Simulation summary

r2SCAN+rVV10 gives CmOAt (space group P4/nmm) a total magnetic moment of 0.00 μB per formula unit.

r2SCAN+rVV10 gives YCmCl6 (space group C2) a total magnetic moment of 7 μB per formula unit and a μ0M of 0.33 T.

r2SCAN+rVV10 predicts that CmI3 (space group R-3) has a total magnetic moment of 0.00 μB per formula unit.